Pd5Ni2Si2Ge2 in P3m1 | r²SCAN | volume 14.8 Å³/atom
MnFeZn4 in Immm, +1.12% shear strain between [100] and [001] | HSE06 | calculated band gap 0.00 eV
CBr3F3Si in C2/m, on the lattice of CCl3F3Si | rVV10 | calculated band gap 3.90 eV
LiY2RuO6 in C2/m, at 10 GPa | r²SCAN | volume 10.5 Å³/atom
Pb4SnSe2Te3 in R-3m, +0.75% biaxial strain in the (0001) plane | HSE06 | calculated band gap 0.65 eV
Cd3GeS3Te in Amm2, -3% biaxial strain in the (001) plane | r²SCAN | volume 26.1 Å³/atom
C2Cl4N3P in Cmcm, -1% uniaxial strain along [001] | HSE06+D3 | longest distance from Cl to its first shell of neighbours 1.962 Å | mean transverse strain 0.088 %
C4H6 in C2/m, -1.5% biaxial strain in the (001) plane | r²SCAN (remark: doubtful) | hole mass (harmonic mean over directions) 1.243 m_e
ordered Hg0.5Mg0.5S in R3m | PBEsol+D3(BJ) | mean electron effective mass 0.11 m_e
HfCoC2 in P4/nmm | MACE-MPA-0 (machine-learned potential) | lowest optical phonon at the zone centre (negative if imaginary) 55.43 cm⁻¹
Mn3Ge in Pm-3m | PBEsol | lattice constant a 3.593 Å | density 8.499 g/cm³ | mean distance to the nearest neighbour 2.541 Å | shortest distance from Mn to its first shell of neighbours 2.541 Å | longest distance from Mn to its first shell of neighbours 2.541 Å
Fe4PtMn3 in C2/m | r²SCAN | density of states within about 0.2 eV of the Fermi level 0.905 states/eV per atom | spin polarisation near the Fermi level -5.92 % | largest spin moment on one atom 3.135 μB